We ran HSE06 on Ba$_3$NiO$_4$ [R$\bar{3}$c] and found that its unit cell dimension a is 7.835 Å and its c lattice constant is 16.64 Å.